* a-InGaZnO₄, In atom (with a share of the trapped electrons; neighbours O at 2.15, 2.17, 2.27 and 2.35 Å; nearest metal Zn at 2.69 Å; 3.96 Å from the defect) at interstitial H (charge -1; as a hydroxyl; nearest metals Ga at 2.3 Å, Ga at 2.4 Å, Ga at 2.7 Å, Zn at 2.7 Å and Zn at 2.7 Å): DFT (r2SCAN) (remark: a learned potential made the glass; the structure isn't a minimum in HSE06; it may ionize in a larger cell; metals trap two of the electrons, and in HSE06 such forms are almost never as stable as charge +1; includes a lasting rearrangement of the glass) gain of s electrons in the atom's sphere (relative to the same atom without the defect) 0.17
* amorphous In-Zn oxide (In:Zn = 1:5), Zn atom (with a share of the trapped electrons; neighbours O at 2.01, 2.02 and 2.11 Å; nearest metal Zn at 2.54 Å; 2.5 Å from the defect) at an O vacancy holding one H (charge -1; as H on metal; the missing O was bonded to 1 In and 3 Zn; nearest metals Zn at 1.8 Å, Zn at 2.2 Å, In at 2.3 Å, Zn at 2.5 Å and Zn at 3.1 Å): DFT (r2SCAN) (remark: a learned potential made the glass; it may ionize in a larger cell; metals trap two of the electrons, and in HSE06 such forms are almost never as stable as charge +1) gain of s electrons in the atom's sphere (relative to the same atom without the defect) 0.09
* amorphous InGaZnO_x (In/Ga/Zn molar ratio 4/2/3), Ga atom (with a share of the trapped electrons; neighbours O at 1.86, 1.87 and 1.90 Å; nearest metal In at 2.66 Å; 3.66 Å from the defect) at an O vacancy holding one H (charge -1; as H on metal; the missing O was bonded to 2 In and 1 Ga; nearest metals Ga at 1.7 Å, In at 2.1 Å, Zn at 2.7 Å, In at 3.4 Å and Zn at 3.5 Å): DFT (r2SCAN) (remark: a learned potential made the glass; it may ionize in a larger cell; metals trap two of the electrons, and in HSE06 such forms are almost never as stable as charge +1; includes a lasting rearrangement of the glass) gain of s electrons in the atom's sphere (relative to the same atom without the defect) 0.05
* amorphous InGaZnO_x (In/Ga/Zn molar ratio 1/1/2), Ga atom (with a share of the trapped electrons; neighbours O at 1.86, 1.92 and 1.95 Å; nearest metal Zn at 2.41 Å; 3.28 Å from the defect) at interstitial H (charge -1; as a hydroxyl; nearest metals Zn at 2.3 Å, Zn at 2.3 Å, Ga at 2.5 Å, Ga at 2.8 Å and In at 3.0 Å): DFT (r2SCAN) (remark: a learned potential made the glass; metals trap two of the electrons, and in HSE06 such forms are almost never as stable as charge +1) gain of s electrons in the atom's sphere (relative to the same atom without the defect) 0.09
* amorphous InGaZnO_x (In/Ga/Zn molar ratio 3/2/1), In atom (with a share of the trapped electrons; neighbours O at 2.16, 2.28, 2.31 and 2.38 Å; nearest metal In at 2.89 Å; 5.52 Å from the defect) at interstitial H (charge -1; as a hydroxyl; nearest metals Ga at 2.3 Å, Zn at 2.5 Å, Ga at 2.6 Å, In at 2.8 Å and In at 2.8 Å): DFT (r2SCAN) (remark: a learned potential made the glass; metals trap two of the electrons, and in HSE06 such forms are almost never as stable as charge +1; includes a lasting rearrangement of the glass) gain of s electrons in the atom's sphere (relative to the same atom without the defect) 0.15
* amorphous In-Ga-Zn oxide (In:Ga:Zn = 1:3:2), Zn atom (with a share of the trapped electrons; neighbours O at 1.96, 2.00 and 2.04 Å; nearest metal Ga at 2.46 Å; 1.52 Å from the defect) at an O vacancy (charge 0; the missing O was bonded to 1 In, 1 Ga and 2 Zn; nearest metals Ga at 1.5 Å, Zn at 1.5 Å, Zn at 2.3 Å, In at 2.7 Å and Ga at 3.4 Å): DFT (r2SCAN) (remark: a learned potential made the glass) gain of s electrons in the atom's sphere (relative to the same atom without the defect) 0.05
* amorphous In-Ga-Zn oxide (In:Ga:Zn = 1:2:1), In atom (with a share of the trapped electrons; neighbours O at 2.07, 2.11, 2.20, 2.23 and 2.32 Å; nearest metal In at 2.76 Å; 2.04 Å from the defect) at an O vacancy (charge 0; the missing O was bonded to 3 In; nearest metals In at 1.8 Å, In at 2.0 Å, In at 2.6 Å, Ga at 3.4 Å and Ga at 4.0 Å): DFT (r2SCAN) (remark: a learned potential made the glass; includes a lasting rearrangement of the glass) gain of s electrons in the atom's sphere (relative to the same atom without the defect) 0.05
* amorphous InGaZnO_x (In/Ga/Zn molar ratio 4/1/1), In atom (with a share of the trapped electrons; neighbours O at 2.15, 2.15, 2.22 and 2.30 Å; nearest metal In at 2.98 Å; 1.91 Å from the defect) at an O vacancy (charge 0; the missing O was bonded to 4 In; nearest metals In at 1.7 Å, In at 1.9 Å, In at 2.4 Å, In at 2.7 Å and In at 3.5 Å): DFT (r2SCAN) (remark: a learned potential made the glass) gain of s electrons in the atom's sphere (relative to the same atom without the defect) 0.10
* amorphous In-Ga oxide (In:Ga = 3:1), In atom (with a share of the trapped electrons; neighbours O at 2.15, 2.18, 2.21 and 2.29 Å; nearest metal In at 3.12 Å; 3.82 Å from the defect) at interstitial H (charge -1; as a hydroxyl; nearest metals In at 2.6 Å, In at 2.6 Å, In at 3.2 Å, Ga at 3.2 Å and In at 3.3 Å): DFT (r2SCAN) (remark: a learned potential made the glass; it may ionize in a larger cell; metals trap two of the electrons, and in HSE06 such forms are almost never as stable as charge +1) gain of s electrons in the atom's sphere (relative to the same atom without the defect) 0.12
* amorphous indium-gallium oxide (1:5 In:Ga), Ga atom (with a share of the trapped electrons; neighbours O at 1.85, 1.98, 2.03 and 2.05 Å; nearest metal Ga at 2.55 Å; 2.21 Å from the defect) at an O vacancy holding one H (charge -1; as H on metal; the missing O was bonded to 3 Ga; nearest metals Ga at 2.1 Å, Ga at 2.2 Å, Ga at 2.3 Å, Ga at 3.1 Å and Ga at 3.7 Å): DFT (r2SCAN) (remark: a learned potential made the glass; metals trap two of the electrons, and in HSE06 such forms are almost never as stable as charge +1; includes a lasting rearrangement of the glass) gain of s electrons in the atom's sphere (relative to the same atom without the defect) 0.08
* amorphous InGaZnO_x (In/Ga/Zn molar ratio 5/1/6), In atom (with a share of the trapped electrons; neighbours O at 2.06, 2.25 and 2.33 Å; nearest metal In at 2.88 Å; 3.65 Å from the defect) at interstitial H (charge -1; as a hydroxyl; nearest metals Zn at 2.4 Å, Zn at 2.5 Å, In at 2.7 Å, Zn at 2.9 Å and Zn at 3.3 Å): DFT (r2SCAN) (remark: a learned potential made the glass; it may ionize in a larger cell; metals trap two of the electrons, and in HSE06 such forms are almost never as stable as charge +1) gain of s electrons in the atom's sphere (relative to the same atom without the defect) 0.27
* amorphous indium-gallium oxide (1:1 In:Ga), In atom (with a share of the trapped electrons; neighbours O at 2.14, 2.20, 2.31, 2.52 and 2.54 Å; nearest metal In at 3.04 Å; 2.67 Å from the defect) at interstitial H (charge -1; as a hydroxyl; nearest metals In at 2.4 Å, Ga at 2.5 Å, In at 2.5 Å, In at 2.7 Å and Ga at 3.0 Å): DFT (r2SCAN) (remark: a learned potential made the glass; metals trap two of the electrons, and in HSE06 such forms are almost never as stable as charge +1; includes a lasting rearrangement of the glass) gain of s electrons in the atom's sphere (relative to the same atom without the defect) 0.09
* amorphous InGaZnO_x (In/Ga/Zn molar ratio 1/1/4), In atom (with a share of the trapped electrons; neighbours O at 2.12, 2.16, 2.29 and 2.36 Å; nearest metal Zn at 2.80 Å; 4.91 Å from the defect) at an O vacancy holding one H (charge -1; as H on metal; the missing O was bonded to 4 Zn; nearest metals Zn at 1.9 Å, Zn at 2.1 Å, Zn at 2.1 Å, Zn at 2.8 Å and Zn at 3.0 Å): DFT (r2SCAN) (remark: a learned potential made the glass; it may ionize in a larger cell; metals trap two of the electrons, and in HSE06 such forms are almost never as stable as charge +1) gain of s electrons in the atom's sphere (relative to the same atom without the defect) 0.13
* amorphous Ga2O3, Ga atom (with a share of the trapped electrons; neighbours O at 1.88, 1.91 and 1.95 Å; nearest metal Ga at 2.44 Å; 3.81 Å from the defect) at interstitial H (charge -1; as a hydroxyl; nearest metals Ga at 2.4 Å, Ga at 2.5 Å, Ga at 2.5 Å, Ga at 2.6 Å and Ga at 2.7 Å): DFT (r2SCAN) (remark: a learned potential made the glass; metals trap two of the electrons, and in HSE06 such forms are almost never as stable as charge +1; includes a lasting rearrangement of the glass) gain of s electrons in the atom's sphere (relative to the same atom without the defect) 0.09